First-principles data

At the rSCAN level, CoMn<sub>5</sub> (P-62m, #189) shows an electronic density of states near the Fermi level (within about 0.2 eV) of 1.166 states/eV per atom.
According to r²SCAN, anti-Ruddlesden–Popper Ca4As2O (I4/mmm) (+1.5% biaxial strain in the (100) plane) has an atomic volume of 23.3 Å³ per atom.
At the r²SCAN level, ordered Sn<sub>1.5</sub>Si<sub>1.5</sub>N<sub>4</sub> (R3, #146) shows a crystallographic density D<sub>x</sub> of 5.385 g/cm^3, an average nearest-neighbour interatomic distance of 1.802 Å, a unit cell dimension a of 9.776 Å, a c lattice constant of 6.175 Å and an average distance from the Sn site to its 4 nearest neighbors of 2.008 Å.
At the MS2 level, WMoO6 (R3m) (-1% biaxial strain in the (0001) plane) (remark: doubtful) shows a harmonic average of the effective mass of holes over crystal directions of 1.670 m_0.
According to HSE, Ag2CdGeS3Te (P1) has an atomic volume of 25.3 Å³ per atom.
According to MS-B86bl, TiNiScSi<sub>2</sub> (C2/m, #12) has a computed band gap E<sub>g</sub> of 0.00 eV.
According to PET-OMAD-S+D3(BJ) (machine-learned potential), Cs2GeTe2 (Ibam) has an atomic volume of 41.7 Å³ per atom.
According to HSE, VAlCl<sub>4</sub>I<sub>2</sub> (C2/m, #12) has a magnetic moment of 0.25 Bohr magnetons per atom.